We ran SevenNet-0 (machine-learned potential) on ZrNi4Zn (No. 216) (ε = +1.6% along [001], all other strain components zero) and found that its energy relative to the unstrained structure is 2.400 meV per atom and its uniaxial stress (tension positive) is 3.641 GPa. When anti-K2NiF4-type Ba4Bi2O is calculated with GGA-PBEsol, the bulk modulus B0 is 36 GPa.